Mn2Ni4Zn3 in C2/m, (001) surface plane, thickness t = 14.7 Å by PBEsol → magnetic moment 0.81 μB/atom
In2VO5 in Cmcm, (001) surface plane, thickness t = 15.4 Å by PBEsol → magnetic moment 0.12 μB/atom
Rh8Co in I4/mmm by r2SCAN (remark: not the ground state; doubtful) → magnetic moment 0.29 μB/atom
Ti6Al2C in Fm-3m, (111) surface plane, thickness t = 14.1 Å by HSE06 → magnetic moment 0.45 μB/atom